- thermal atomic layer deposition of iridium on Ir(111) with Ir(EtCp)(CO)₂ as the precursor and HCHO as the co-reactant, doses: 10 Pa for 2 s then 100 Pa for 10 s, with 5 s purges: a mean-field microkinetic model on RPBE//rev-vdW-DF2 (worse than guessing on published processes) (remark: this model missed its lab check; the precursor already loosens a ligand as it lands; the model has no sink for the precursor's carbon, so any that stays limits growth; unlimited, CVD-like growth from an endless supply of gas, with solid C favoured) net Ir growth per cycle at 400 °C 4.6 atoms/nm²